Simulation summary

Zr6BI12 (R-3), point defect Hf_{Zr}, substitution level 1/12 | HSE06 (remark: doubtful: the average over energy may be far from the value at the Fermi level itself, and can even change the other way) | density of states within about 0.4 eV of the Fermi level: 0.149 states/eV per atom
Ca2PdCuP2 (P-6m2) | r2SCAN (remark: doubtful) | density of states within about 0.4 eV of the Fermi level: 0.238 states/eV per atom
LaYCo2 (C2) | LDA | density of states within about 0.4 eV of the Fermi level: 1.281 states/eV per atom
NiAgAl2 (P4/mmm), Fe substituting for Ni, 1 in 8 | HSE06 | density of states within about 0.4 eV of the Fermi level: 0.200 states/eV per atom | spin polarisation near the Fermi level: -4.21 % | largest spin moment on one atom: 2.092 μB